Q: What does rev-vdW-DF2 give for the reaction COOH* → CO2* + H* on Si/Ti-terminated C54-TiSi2(131) (axes a < b < c)?
A: The O-H distance in the transition state (breaking bond) is 1.25 Å, the magnitude of the transition state's imaginary frequency (rigid slab) is 1250 cm-1, the net Bader charge on the adsorbate in the transition state is -1.53 e and the zero-point correction to the forward barrier is -0.17 eV.

Task: estimate the rev-vdW-DF2 result for the reaction CH3OH* → CH3O* + H* on Ir(211) precovered with 1.8 CH2CHCH2 per nm² (1.09 nm² cell).
Answer: O-H distance in the transition state (breaking bond) 1.36 Å, magnitude of the transition state's imaginary frequency (rigid slab) 1101 cm-1, net Bader charge on the adsorbate in the transition state -0.18 e and zero-point correction to the forward barrier -0.19 eV

Q: What does rev-vdW-DF2 give for HCOOH* dissociation to HCOO* + H* on O/Ru(101̄5) with 8.9 O atoms/nm² (simulation cell of 1.35 nm² in the surface plane) (remark: the layer rearranges into a higher form than its reference, and a lower one may exist; the search may have missed a lower arrangement of the layer)?
A: The O-H distance in the transition state (breaking bond) is 1.53 Å, the magnitude of the transition state's imaginary frequency (rigid slab) is 919 cm-1, the net Bader charge on the adsorbate in the transition state is -0.39 e and the zero-point correction to the forward barrier is -0.23 eV.

Q: What does rev-vdW-DF2 give for the reaction H2O* → OH* + H* on Rh(111) precovered with 1.9 (Cp) per nm² (1.57 nm² cell)?
A: The O-H distance in the transition state (breaking bond) is 1.49 Å, the magnitude of the transition state's imaginary frequency (rigid slab) is 992 cm-1, the net Bader charge on the adsorbate in the transition state is -0.33 e and the zero-point correction to the forward barrier is -0.18 eV.

Task: estimate the rev-vdW-DF2 result for the reaction H2O* + O* → 2 OH* on Si-terminated NbSi2(10-12) precovered with 13.7 O per nm² (simulation cell of 1.53 nm² in the surface plane) (remark: the layer has a lower arrangement that the search missed; the surface itself rearranges; the layer rearranges into a higher form than its reference, and a lower one may exist; may include a further rebuilding of the surface; the barrier may be too low, as DFT didn't follow the whole path).
Answer: O-H distance in the transition state (breaking bond) 1.29 Å, H-O distance in the transition state (forming bond) 1.15 Å, magnitude of the transition state's imaginary frequency (rigid slab) 306 cm-1, net Bader charge on the adsorbate in the transition state -1.65 e and zero-point correction to the forward barrier -0.10 eV

Task: estimate the rev-vdW-DF2 result for the reaction COH* → CO* + H* on Si/Ti-terminated Ti5Si3(0001) (remark: the program warned about an electronic state).
Answer: O-H distance in the transition state (breaking bond) 1.19 Å, magnitude of the transition state's imaginary frequency (rigid slab) 1052 cm-1, net Bader charge on the adsorbate in the transition state -1.15 e and zero-point correction to the forward barrier -0.17 eV